First-principles data

AcRh2Si2 in P21/c by DFT (r2SCAN) -> G-modulus 42 GPa, modulus of elasticity 113 GPa
hexagonal Eu3F7 in P6_3/m by DFT (r2SCAN) -> formation energy -4.16 eV atom⁻¹